- uncharged aqueous species [WO₂(C₂H₄NO₂)(OH)(H₂O)], distorted octahedral, singlet, ligand bound by 1 O on N and 1 carbonyl O, protonated at amide N; ligand, in any protonation state: acetohydroxamate: ωB97M-V/SMD//B3LYP-D4 with no outer waters IAO-derived charge on the tungsten atom 2.04 e, intrinsic atomic orbital charge on the acetohydroxamate ligand -0.32 e, average net charge per oxo ligand from IAO population analysis -0.72 e, q_IAO(OH ligand) -0.40 e, IAO charge on the water ligand 0.13 e, intrinsic atomic orbital (IAO) charge of the most positive hydrogen 0.436 e
- uncharged aqueous species [WO(H₂PO₄)₂(OH)₂(H₂O)], distorted octahedral, singlet, ligand bound by 2 phosphoryl O, protonated at phosphoryl O ×4; ligand, in any protonation state: phosphate: ωB97M-V/SMD//B3LYP-D4 with no outer waters IAO-derived charge on the tungsten atom 2.15 e, average IAO charge per H₂PO₄ ligand -0.56 e, IAO charge on the water ligand 0.15 e, average IAO charge per hydroxide ligand -0.31 e, IAO atomic charge of the oxido ligand -0.55 e, intrinsic atomic orbital (IAO) charge of the most positive hydrogen 0.448 e
- aqueous [WO2(C2H5O2)(OH)(H2O)], distorted octahedral, singlet, ligand bound by 1 alcohol O and 1 alcohol OH, protonated at coordinated alcohol O; ligand, in any protonation state: ethylene glycol: ωB97M-V/SMD//B3LYP-D4 with no outer waters IAO-derived charge on the tungsten atom 2.04 e, intrinsic atomic orbital charge on the ethylene glycol ligand -0.27 e, IAO charge on the water ligand 0.13 e, q_IAO(OH ligand) -0.43 e, average net charge per oxo ligand from IAO population analysis -0.73 e, intrinsic atomic orbital (IAO) charge of the most positive hydrogen 0.432 e
- aqueous [WO₂(C₃H₂O₄)(OH)(H₂O)]⁻ ion, distorted octahedral, singlet, ligand bound by 2 carboxyl O; ligand, in any protonation state: malonate: ωB97M-V/SMD//B3LYP-D4 with no outer waters IAO-derived charge on the tungsten atom 2.05 e, intrinsic atomic orbital charge on the malonate ligand -1.33 e, average net charge per oxo ligand from IAO population analysis -0.72 e, IAO charge on the water ligand 0.13 e, q_IAO(OH ligand) -0.41 e, intrinsic atomic orbital (IAO) charge of the most positive hydrogen 0.435 e
- [WO₃(C₂H₄NO₂)(OH)]²⁻ in aqueous solution, distorted octahedral, singlet, ligand bound by 1 amine N and 1 carboxyl O; ligand, in any protonation state: glycinate: ωB97M-V/SMD//B3LYP-D4 with no outer waters IAO-derived charge on the tungsten atom 1.97 e, intrinsic atomic orbital charge on the glycinate ligand -0.61 e, average net charge per oxo ligand from IAO population analysis -0.91 e, q_IAO(OH ligand) -0.62 e, intrinsic atomic orbital (IAO) charge of the most positive hydrogen 0.372 e
- aqueous [WO2(C6H4O2)(OH)(H2O)]⁻, distorted octahedral, singlet, ligand bound by 2 phenolic O; ligand, in any protonation state: catecholate: ωB97M-V/SMD//B3LYP-D4 with no outer waters IAO-derived charge on the tungsten atom 2.04 e, intrinsic atomic orbital charge on the catecholate ligand -1.16 e, q_IAO(OH ligand) -0.44 e, average net charge per oxo ligand from IAO population analysis -0.77 e, IAO charge on the water ligand 0.10 e, intrinsic atomic orbital (IAO) charge of the most positive hydrogen 0.426 e